Al5 In1 P5 Sb1 (#8); GGA-PBEsol (remark: doubtful); CBM effective mass 0.33 m₀
La2 Li1 Mg1 Rh2 Si4 (#21); r2SCAN meta-GGA; density of states N(E) averaged over approximately E_F ± 0.2 eV 0.588 states/eV per atom
Pd1 Pt1 V1 (#47); r2SCAN meta-GGA; density of states N(E) averaged over approximately E_F ± 0.4 eV 0.735 states/eV per atom
Cu5 Rh1 (#65); PET-OMat-S (machine-learned potential); compression modulus 158 GPa
Pb1 Rb2 Te2 (#72); PET-OMat-S (machine-learned potential); formation energy -0.8 eV per atom
Pt1 Rh5 (#189), lattice parameters set to Pd5Pt values; GGA-PBEsol; density of states N(E) averaged over approximately E_F ± 0.2 eV 1.860 states/eV per atom; VRH shear modulus G 87.05 GPa; E_VRH 229.4 GPa; C11 393.7 GPa; C12 127.6 GPa; C13 136.1 GPa
Ga4SSeTe4 (R3m); rev-vdW-DF2; formation energy -0.2 eV per atom
Hf3CrSe8 (P-3m1); rev-vdW-DF2; average volume per atom 24 A^3/atom
TaRu5Si4 (P4/mmm); r2SCAN meta-GGA; formation energy -0.6 eV per atom
GaB4P5 (R3m), -1.5% biaxial strain in the (0001) plane; GGA-PBEsol; density of states N(E) averaged over approximately E_F ± 0.2 eV 0.123 states/eV per atom; strain energy E_s 6.169 meV atom⁻¹; average in-plane normal stress (+ tensile, − compressive) -5.195 GPa
Nb1 Pt6 Zn1 (#38); PET-OMat-S (machine-learned potential); average volume per atom 16 A^3/atom
Pb3SnTe4 (C2/m); GGA-PBEsol; average volume per atom 33 A^3/atom